LDA run on ZrO2, tetragonal, S.G. P42/nmc, cation sites 3.12% Al and 3.12% V, zero stress, one Zr30AlVO64 special quasirandom structure (SQS) (remark: the same calculation in r2SCAN+rVV10 missed its lab check) finished: relative energy with respect to the ferroelectric Pca2_1 phase = -20.0 meV per formula unit
r2SCAN run on monoclinic (P21/c) ZrO2 with La on 6.25% of the cation sites, compensating vacancies on 1.56% of the O sites and uncompensated vacancies on 3.12% of the O sites, stress-free, one quasi-random Zr30La2O61 cell (remark: not checked against measurements) finished: relative energy with respect to the ferroelectric Pca2_1 phase = -21.0 meV per formula unit
r2SCAN run on antipolar orthorhombic (Pbca) HfO2 with Mg on 3.12% of the cation sites and Ta on 6.25% of the cation sites, stress-free, one quasi-random Hf29Ta2MgO64 cell (remark: not checked against measurements) finished: relative energy with respect to the ferroelectric Pca2_1 phase = -14.8 meV per formula unit
PBEsol run on Pr-doped m-ZrO2 (P21/c), 6.25 cat% Pr, with 1.56% compensating O vacancies, zero stress, one Zr30Pr2O63 special quasirandom structure (SQS) (remark: not checked against measurements) finished: relative energy with respect to the ferroelectric Pca2_1 phase = -29.6 meV per formula unit
HSE06 on r2SCAN+rVV10 geometries run on antipolar Pbca Hf0.5Zr0.5O2 co-doped with 12.5% Ta on the cation sublattice and 6.25% N on the anion sublattice, zero stress, one Hf14Zr14Ta4O60N4 special quasirandom structure (SQS) (remark: not checked against measurements) finished: relative energy with respect to the ferroelectric Pca2_1 phase = -3.6 meV per formula unit
PBEsol run on monoclinic (P21/c) ZrO2 with Tm on 18.8% of the cation sites and compensating vacancies on 4.69% of the O sites, stress-free, one quasi-random Zr26Tm6O61 cell (remark: not checked against measurements; the polar phase is strongly distorted; the monoclinic phase is strongly distorted) finished: relative energy with respect to the ferroelectric Pca2_1 phase = -20.8 meV per formula unit
HSE06 on r2SCAN+rVV10 geometries run on Al-doped m-Hf0.75Zr0.25O2 (P21/c), 6.25 cat% Al, with 1.56% compensating O vacancies, zero stress, one Hf23Zr7Al2O63 special quasirandom structure (SQS) (remark: not checked against measurements) finished: relative energy with respect to the ferroelectric Pca2_1 phase = -65.9 meV per formula unit
r2SCAN run on t-HfO2 (P42/nmc) doped with N and H at 3.12% and 3.12% of the anion positions, respectively, Hf32O60N2H2 supercell, zero stress (remark: the same calculation in r2SCAN+rVV10 missed its lab check; the tetragonal cell has distorted in this method) finished: relative energy with respect to the ferroelectric Pca2_1 phase = 69.1 meV per formula unit
LDA run on tetragonal (P42/nmc) ZrO2 with Al on 6.25% of the cation sites and W on 3.12% of the cation sites, stress-free, one quasi-random Zr29Al2WO64 cell (remark: the same calculation in r2SCAN+rVV10 missed its lab check; the tetragonal cell is distorted, and is tetragonal only on average) finished: relative energy with respect to the ferroelectric Pca2_1 phase = -13.9 meV per formula unit
HSE06 on r2SCAN+rVV10 geometries run on HfO2, tetragonal, S.G. P42/nmc, cation sites 3.12% Sc and 3.12% V, zero stress, one Hf30ScVO64 special quasirandom structure (SQS) (remark: the same calculation in r2SCAN+rVV10 missed its lab check) finished: relative energy with respect to the ferroelectric Pca2_1 phase = 38.5 meV per formula unit
HSE06 on r2SCAN+rVV10 geometries run on m-phase Hf0.5Zr0.5O2 (P21/c) containing lanthanum at 6.25% and phosphorus at 6.25% of all cations, zero stress, one Hf14Zr14La2P2O64 special quasirandom structure (SQS) (remark: not checked against measurements; the polar phase is strongly distorted; a more distorted form of the stress-free polar phase is lower) finished: relative energy with respect to the ferroelectric Pca2_1 phase = -86.3 meV per formula unit
HSE06 on r2SCAN+rVV10 geometries run on m-phase HfO2 (P21/c) containing yttrium at 3.12% and phosphorus at 3.12% of all cations, zero stress, one Hf30YPO64 special quasirandom structure (SQS) (remark: not checked against measurements) finished: relative energy with respect to the ferroelectric Pca2_1 phase = -68.5 meV per formula unit
PBEsol run on charge-compensated Mg-doped Hf0.75Zr0.25O2, space group Pbcn (No. 60), 3.12% cation-site doping, 1.56% of O sites vacant, zero stress, one Hf23Zr8MgO63 special quasirandom structure (SQS) (remark: not checked against measurements) finished: relative energy with respect to the ferroelectric Pca2_1 phase = 83.1 meV per formula unit
r2SCAN+rVV10 run on antipolar o-Hf0.5Zr0.5O2 (Pbca) with 6.25% of cation sites occupied by Ca and 12.5% by Ta, zero stress, one Hf13Zr13Ta4Ca2O64 special quasirandom structure (SQS) (remark: not checked against measurements) finished: relative energy with respect to the ferroelectric Pca2_1 phase = -15.0 meV per formula unit
r2SCAN run on P21/c ZrO2 co-doped with 3.12% La on the cation sublattice and 1.56% H on the anion sublattice, zero stress, one Zr31LaO63H special quasirandom structure (SQS) (remark: not checked against measurements) finished: relative energy with respect to the ferroelectric Pca2_1 phase = -36.9 meV per formula unit
r2SCAN+rVV10 run on tetragonal P42/nmc Hf0.25Zr0.75O2 with Ga substituting 12.5% of the cation sites and charge-compensating vacancies on 3.12% of the O sites, zero stress, one Zr21Hf7Ga4O62 special quasirandom structure (SQS) (remark: this method missed its lab check; the polar phase is strongly distorted; the tetragonal cell is distorted, and is tetragonal only on average) finished: relative energy with respect to the ferroelectric Pca2_1 phase = -37.6 meV per formula unit
HSE06 on r2SCAN+rVV10 geometries run on tetragonal P42/nmc Hf0.75Zr0.25O2 with Gd substituting 6.25% of the cation sites and charge-compensating vacancies on 1.56% of the O sites, zero stress, one Hf23Zr7Gd2O63 special quasirandom structure (SQS) (remark: the same calculation in r2SCAN+rVV10 missed its lab check) finished: relative energy with respect to the ferroelectric Pca2_1 phase = 30.6 meV per formula unit
HSE06 on r2SCAN+rVV10 geometries run on charge-compensated Pr-doped HfO2, space group Pbcn (No. 60), 12.5% cation-site doping, 3.12% of O sites vacant, zero stress, one Hf28Pr4O62 special quasirandom structure (SQS) (remark: not checked against measurements; the polar phase is strongly distorted) finished: relative energy with respect to the ferroelectric Pca2_1 phase = 33.4 meV per formula unit
HSE06 on r2SCAN+rVV10 geometries run on m-phase HfO2 (P21/c) containing strontium at 3.12% and molybdenum at 3.12% of all cations, zero stress, one Hf30SrMoO64 special quasirandom structure (SQS) (remark: not checked against measurements) finished: relative energy with respect to the ferroelectric Pca2_1 phase = -55.8 meV per formula unit
r2SCAN run on tetragonal P42/nmc Hf0.25Zr0.75O2 with Sc substituting 12.5% of the cation sites and charge-compensating vacancies on 3.12% of the O sites, zero stress, one Zr21Hf7Sc4O62 special quasirandom structure (SQS) (remark: the same calculation in r2SCAN+rVV10 missed its lab check) finished: relative energy with respect to the ferroelectric Pca2_1 phase = 4.4 meV per formula unit
HSE06 on r2SCAN+rVV10 geometries run on monoclinic (P21/c) ZrO2 with Y on 6.25% of the cation sites and Mo on 3.12% of the cation sites, stress-free, one quasi-random Zr29Y2MoO64 cell (remark: not checked against measurements) finished: relative energy with respect to the ferroelectric Pca2_1 phase = -52.3 meV per formula unit
r2SCAN+rVV10 run on tetragonal (P42/nmc) HfO2 with Li on 6.25% of the cation sites and compensating vacancies on 4.69% of the O sites, stress-free, one quasi-random Hf30Li2O61 cell (remark: this method missed its lab check; the tetragonal cell is distorted, and is tetragonal only on average) finished: relative energy with respect to the ferroelectric Pca2_1 phase = -31.8 meV per formula unit
r2SCAN+rVV10 run on antipolar orthorhombic (Pbca) Hf0.5Zr0.5O2 with Y on 6.25% of the cation sites and P on 6.25% of the cation sites, stress-free, one quasi-random Hf14Zr14Y2P2O64 cell (remark: not checked against measurements) finished: relative energy with respect to the ferroelectric Pca2_1 phase = 13.8 meV per formula unit
PBEsol run on tetragonal (P42/nmc) HfO2 with Al on 9.38% of the cation sites and V on 9.38% of the cation sites, stress-free, one quasi-random Hf26Al3V3O64 cell (remark: the same calculation in r2SCAN+rVV10 missed its lab check; the tetragonal cell is distorted, and is tetragonal only on average) finished: relative energy with respect to the ferroelectric Pca2_1 phase = -34.6 meV per formula unit
LDA run on Mg-doped m-Hf0.75Zr0.25O2 (P21/c), 6.25 cat% Mg, with 3.12% compensating O vacancies, zero stress, one Hf23Zr7Mg2O62 special quasirandom structure (SQS) (remark: not checked against measurements) finished: relative energy with respect to the ferroelectric Pca2_1 phase = -48.1 meV per formula unit
r2SCAN+rVV10 run on antipolar orthorhombic (Pbca) HfO2 with Ba on 6.25% of the cation sites and W on 6.25% of the cation sites, stress-free, one quasi-random Hf28Ba2W2O64 cell (remark: not checked against measurements) finished: relative energy with respect to the ferroelectric Pca2_1 phase = -14.5 meV per formula unit
r2SCAN run on P21/c monoclinic phase of Hf0.75Zr0.25O2 with Si dopants occupying 6.25% of cation sites, zero stress, one Hf23Zr7Si2O64 special quasirandom structure (SQS) (remark: not checked against measurements) finished: relative energy with respect to the ferroelectric Pca2_1 phase = -55.2 meV per formula unit
HSE06 on r2SCAN+rVV10 geometries run on tetragonal Hf0.5Zr0.5O2:Se (P42/nmc), 1.56% anion-site substitution, zero stress, one Hf16Zr16O63Se special quasirandom structure (SQS) (remark: the same calculation in r2SCAN+rVV10 missed its lab check; the tetragonal cell is distorted, and is tetragonal only on average) finished: relative energy with respect to the ferroelectric Pca2_1 phase = 48.2 meV per formula unit
HSE06 on r2SCAN+rVV10 geometries run on antipolar orthorhombic (Pbca) ZrO2 with La on 6.25% of the cation sites and H on 3.12% of the anion sites, stress-free, one quasi-random Zr30La2O62H2 cell (remark: not checked against measurements) finished: relative energy with respect to the ferroelectric Pca2_1 phase = -1.2 meV per formula unit
r2SCAN+rVV10 run on HfO2, tetragonal, S.G. P42/nmc, cation sites 3.12% Y and 3.12% V, zero stress, one Hf30YVO64 special quasirandom structure (SQS) (remark: this method missed its lab check; the tetragonal cell is distorted, and is tetragonal only on average) finished: relative energy with respect to the ferroelectric Pca2_1 phase = 34.5 meV per formula unit
r2SCAN+rVV10 run on cation–anion co-doped tetragonal Hf0.5Zr0.5O2 (P42/nmc) with Al on 6.25% of cation sites and Cl on 3.12% of anion sites, zero stress, one Hf15Zr15Al2O62Cl2 special quasirandom structure (SQS) (remark: this method missed its lab check) finished: relative energy with respect to the ferroelectric Pca2_1 phase = 28.2 meV per formula unit
PBEsol run on m-phase ZrO2 (P21/c) containing scandium at 6.25% and molybdenum at 3.12% of all cations, zero stress, one Zr29Sc2MoO64 special quasirandom structure (SQS) (remark: not checked against measurements) finished: relative energy with respect to the ferroelectric Pca2_1 phase = -51.2 meV per formula unit